Calculated properties

FeCo$_{2}$Ni$_{5}$ intermetallic (Cmmm, No. 65) was studied in HSE06, where its calculated E$_{gap}$ equals 0.0 eV.

the tantalum titanium molybdenum silicide Ta$_{2}$TiMoSi$_{4}$ (Pmm2, No. 25) (+1% uniaxial strain along [010], other dimensions held) was studied in HSE06, where its electronic DOS in a window of about ±0.2 eV centered on the Fermi energy equals 0.299 states/eV per atom, its total energy per atom referenced to zero strain equals 1.784 meV/atom and its uniaxial stress (+ tensile, − compressive) equals 3.665 GPa.